DFT results

r²SCAN run on Na5CuO2Te in P4/mmm, #123, species: Na finished: energy to give off solid Na = 0.97 eV per Na atom, mass that the first step gives off as Na = 11.3 %